At the r²SCAN+rVV10 level, SF6 on unpassivated, bare Pd(111) (molecularly adsorbed at 0.95 per nm²) shows a min. nonbonded d(F···Pd), F in adsorbate, Pd in surface of 2.97 Å and a largest change in S-F bond length on adsorption of 0.006 Å.